r²SCAN run on YFeBN (P4/nmm, tetragonal) finished: maximum sphere-projected spin moment = 1.94 μ_B
r2SCAN+rVV10 run on NpI3Br (Cmcm) finished: maximum sphere-projected spin moment = 3.01 μ_B